compound	symmetry	method	net spin moment [μB per atom]
Eu2AgCuSb2	No. 187	PBEsol	2.33